{"formula": "a Ga vacancy with added 3 H near the interface of amorphous HfO2 on amorphous InGa3Zn2O8", "case": "3.0 Å into the amorphous InGa3Zn2O8 from interface 1", "xc": "TASK", "remark": "one site in one model; includes a wider rearrangement of the stack; the same calculation in HSE06 missed its lab check", "thermodynamic charge-state transition energy (+3/0) measured from the valence band top of amorphous InGa3Zn2O8 [eV]": 0.61}
{"formula": "an O vacancy with added H near the interface of amorphous Al2O3 on amorphous InGa3Zn2O8", "case": "2.6 Å into the amorphous InGa3Zn2O8 from interface 1", "xc": "TASK", "remark": "one site in one model; the glass itself may hold the carrier; the passivant doesn't stay bonded at the defect; includes a wider rearrangement of the stack; the same calculation in HSE06 missed its lab check", "thermodynamic charge-state transition energy (+3/+1) measured from the valence band top of amorphous InGa3Zn2O8 [eV]": 1.96}